Calculated properties

- C6H4FNO (P21): CAM-B3LYP calculated smallest direct gap 5.584 eV
- stannite Cu2ZnSiS4 (I-42m): PBEsol calculated smallest direct gap 1.258 eV; vs experiment: Cu2ZnSiS4 (wurtz-stannite, Pmn21): smallest direct gap 3.39 eV (single crystal, E perpendicular to c, extrapolated to 0 K, piezoreflectance)
- CdHg3Te4 (Pmn21), (001) biaxial strain, ε = -0.75%: HSE06 calculated smallest direct gap 0.331 eV
- argon (Ar) (R-3m), pressure: 2 GPa: HSE06+D3 calculated smallest direct gap 10.60 eV, enthalpy relative to the bcc structure -6.340 meV/atom; vs experiment: Ar (fcc, Fm-3m) at ambient pressure: band gap 14.2 eV